Computed values

Task: estimate the ωB97M-V//ωB97X-D3(BJ) result for the reaction C2H2(g) + e⁻ → C2H⁺(g) + H(g) + 2e⁻ (parent molecule: acetylene).
Answer: thermodynamic threshold energy at 0 K 17.25 eV